First-principles data

rev-vdW-DF2 predicts that the cyclic adsorbate cyclo[CH2CHCHCHCHCH] on a W(110) slab has a closest C(ads)–W(surf) contact of 2.18 angstrom, a closest H(ads)–W(surf) contact of 2.04 angstrom, a maximum C-C bond length within the adsorbate of 1.52 angstrom and an intra-adsorbate C–H bond length of 1.17 angstrom. HSE06-D3(BJ)//r2SCAN+rVV10 gives the reaction O-H* + Hf(NMe2)4 → O-Hf(NMe2)3* + HNMe2 (Hf(NMe2)4 = tetrakis(dimethylamido)hafnium) at a full inhibitor layer of chlorotrimethylsilane (bound by SiMe3Cl + H* → SiC3H9* + HCl; 2.5 per nm²), less one molecule per cell, on amorphous HfO2 with 6.7 OH per nm² (1.19 nm² cell) (remark: not checked against measurements; one patch of a glass that a learned potential made) an E(adsorbed products) − E(separated reactants) of -1.73 eV and an overall reaction energy, separated reactants to separated products of -1.64 eV. ωB97M(2)//PBE0-D3(BJ) gives the gas-phase reaction SiH2Cl2 → SiH2Cl + Cl (remark: not checked against measurements) an enthalpy change for the reaction at 298 K of 463.3 kJ mol⁻¹. rev-vdW-DF2 gives the band of the antisymmetric Si-H stretch of SiH3 bonded to Ge (2 modes per cell) at the reacting site after the step SiH4(g) → SiH3* + H* (at neighbouring atoms of two dimers in one row (bare Si and bare Ge)) on bare Si(001) slab with the (2×1) reconstruction (lateral cell size 2.4 nm²) (remark: the product may have lower forms) a mean harmonic wavenumber weighted by IR intensity of 2153 cm-1. a collision-limit estimate on PBE0-D3(BJ) gives the gas-phase reaction Hf(SiCl3)Cl3 → HfCl3 + SiCl3 (remark: not checked against measurements) an upper limit of log10 k∞ (k∞ in s⁻¹) at 200 °C of -9.2, an upper limit of log10 k∞ (k∞ in s⁻¹) at 300 °C of -4.2 and an upper limit of log10 k∞ (k∞ in s⁻¹) at 400 °C of -0.7. r2SCAN+rVV10 gives cation-codoped polar orthorhombic ZrO2 containing Lu (3.12% of cation sites) and Ta (3.12% of cation sites) (zero stress, single Zr30LuTaO64 SQS, lowest-energy unconstrained switching path found, 32 f.u. reversed) a transition-state volume per cation of 33.93 Å^3 and a theoretical VBM–CBM gap (at the transition state) of 4.39 eV. r2SCAN+rVV10 gives the removal of one surface atom as CCl4(g) on 4H-SiC(0001), with one H on each top Si atom, after adsorbing 4.1 HCl per nm² (lateral cell area of 0.98 nm²) (remark: not checked against measurements; a rebuilt layer, which a real surface needn't reach; an upper bound; on the hexagonally stacked one of this polytype's two terraces) an E_removal (easiest site found, any ligands from the surface) of 11.69 eV. HSE06 on r2SCAN geometries gives an O atom (bonded to 2 Ga and 1 Zn; 2.90 Å from the defect) at an O vacancy holding one H (charge -1; as H on metal; the missing O was bonded to 2 In, 1 Ga and 1 Zn; nearest metals Ga at 1.7 Å, Zn at 2.6 Å, In at 2.6 Å, In at 3.0 Å and Zn at 3.4 Å) in amorphous InGaZnO4 of low density (4.75 g/cm³) (remark: such values missed their lab check; a learned potential made the glass; it may ionize in a larger cell; metals trap two of the electrons, and in HSE06 such forms are almost never as stable as charge +1; includes a lasting rearrangement of the glass) an electric quadrupole coupling constant C_Q of the O-17 nucleus of 5.45 MHz.